Computed values

Calculations on Hg₃S₂Se(010) surface (Cm, no. 8) (12.6 Å slab) with PBE+D3 yield a calculated band gap of 0.46 eV.